First-principles data

MnCo3Ga4 in I4/mmm, #139; DFT (r2SCAN); maximum local magnetic moment 2.90 μ_B; net magnetization 0.00 T; Fermi-level spin polarization magnitude 0.00 %; FM stabilisation energy against the most favourable competing order -35 meV per magnetic atom
Ge3MoN3 in P4/nmm, #129; DFT (r2SCAN); maximum local magnetic moment 0.26 μ_B; net magnetization 0.00 T; Fermi-level spin polarization magnitude 0.00 %
RuIrO5 in C222_1, #20; r2SCAN+U+rVV10; maximum local magnetic moment 0.99 μ_B; net magnetization 0.00 T; Fermi-level spin polarization magnitude 0.00 %
Mn3Al2Si in C2/m, #12; DFT (r2SCAN); maximum local magnetic moment 3.05 μ_B; net magnetization 0.00 T; Fermi-level spin polarization magnitude 0.00 %; FM stabilisation energy against the most favourable competing order -44 meV per magnetic atom
Co4Ni5 in I4/mmm; DFT (r2SCAN); maximum local magnetic moment 1.97 μ_B; net magnetization 1.31 T; Fermi-level spin polarization magnitude 77 %; FM stabilisation energy against the most favourable competing order 122 meV per magnetic atom
GdInO2 in P-1, #2; DFT (r2SCAN) (remark: the magnetic order is undecided); maximum local magnetic moment 6.86 μ_B; net magnetization 0.00 T; Fermi-level spin polarization magnitude 5 %; FM stabilisation energy against the most favourable competing order -3 meV per magnetic atom
Ti3MoFe4 in Im-3m, #229; DFT (r2SCAN); maximum local magnetic moment 2.01 μ_B; net magnetization 0.36 T; Fermi-level spin polarization magnitude 14 %
Bi2CoTe5 in I4/mmm, #139; r2SCAN+rVV10; maximum local magnetic moment 1.87 μ_B; net magnetization 0.00 T; Fermi-level spin polarization magnitude 0.00 %; FM stabilisation energy against the most favourable competing order -12 meV per magnetic atom
Sc3Ge in P2_1/m, #11; DFT (r2SCAN) (remark: the magnetic order is undecided); maximum local magnetic moment 0.27 μ_B; net magnetization 0.13 T; Fermi-level spin polarization magnitude 24 %
CaCo3Cu5 in P3m1, #156; DFT (r2SCAN) (remark: the magnetic order is undecided); maximum local magnetic moment 1.95 μ_B; net magnetization 0.53 T; Fermi-level spin polarization magnitude 32 %; FM stabilisation energy against the most favourable competing order 0.0 meV per magnetic atom
VSbP in P1, #1; r2SCAN+rVV10; maximum local magnetic moment 1.06 μ_B; net magnetization 0.02 T; Fermi-level spin polarization magnitude 7 %; FM stabilisation energy against the most favourable competing order 44 meV per magnetic atom
Ti2TcO6 in P-31m, #162; DFT (r2SCAN); maximum local magnetic moment 1.67 μ_B; net magnetization 0.00 T; FM stabilisation energy against the most favourable competing order -50 meV per magnetic atom